Computed values

[DFT (PBEsol)] interstitial B at the Σ5 (310)[001] symmetric tilt grain boundary in bcc Mo, one boron atom for every 0.31 nm² of grain boundary, elongated normal to it at 0 K with transverse dimensions constrained, 52-site bicrystal of least width 5.2 Å, boundaries separated by 13 Å, strain based on the clean bicrystal's length, positive values tensile: normal stress at 15.75% strain = 33.5 GPa
[DFT (PBEsol)] the Σ5 (210)[001] symmetric tilt grain boundary in fcc Cu, pulled along its normal at 0 K with the lateral lattice held, 30-site bicrystal 3.6 Å across at its narrowest with boundaries 12 Å apart, 520 eV cutoff, strain counted from the clean bicrystal's length, tension positive (remark: not fully relaxed): normal stress at 21.75% strain = 13.9 GPa, normal stress at 22.5% strain = 15.0 GPa, normal stress at 24% strain = 14.7 GPa
[DFT (PBEsol)] Σ5 (210)[001] symmetric tilt grain boundary in fcc Al, tension along z (GB normal) at 0 K, ε_xx = ε_yy = 0, 32-site bicrystal, min. width 4.0 Å, inter-GB distance 15 Å, ENCUT = 450 eV, ε_zz referred to the pure bicrystal length, σ_zz > 0 for tension (remark: not fully relaxed): normal stress at 27.75% strain = 7.6 GPa, normal stress at 28.5% strain = 7.4 GPa, normal stress at 30% strain = 7.4 GPa